DFT results

Ba2LaNbO6 [I4/m] was studied in MN12-SX, where its calculated band-gap energy equals 4.80 eV. CuAgCdSnS2Te2 [C2, monoclinic] was studied in HSE06, where its volume equals 27.3 A^3/atom.